Computed values

formula, symmetry, case, method, remark, result
InSeO3F, "P2_1/m, monoclinic", -, HISS, -, theoretical Eg (direct) 5.930 eV
Sr2TaNbF14, "Pm, monoclinic", -, r2SCAN+D3(BJ)-ATM, -, atomic volume 13 Å³/atom
YInSTe, "R3m, rhombohedral", -, N12-SX, -, electron band mass 0.98 m_e
MgHgSe2, "P-4m2, tetragonal", +3.6% biaxial strain in the (001) plane, r2SCAN+SOC, -, strain energy per atom 8.904 meV per atom; mean in-plane stress (negative in compression) 1.406 GPa
InBiO4, "P2/c, monoclinic", -, r²SCAN, without LO-TO splitting, maximum zone-center phonon frequency (no LO-TO splitting) 666 cm-1
YCuSe2, "C2/m, monoclinic", -, r2SCAN+D3(BJ)-ATM, -, ε∞ (isotropic average) 8.200; direction-averaged n(0) 2.864
TaSiP, "P4/nmm, tetragonal", -, TASK, -, density of states N(E) averaged over approximately EF ± 0.2 eV 0.198 states/eV per atom
Ta2W3Mn, "R-3m, rhombohedral", -, r2SCAN+rVV10, -, density of states N(E) averaged over approximately EF ± 0.2 eV 0.779 states/eV per atom; near-EF spin polarization 45.43 %; maximum site-projected spin moment 2.751 μ_B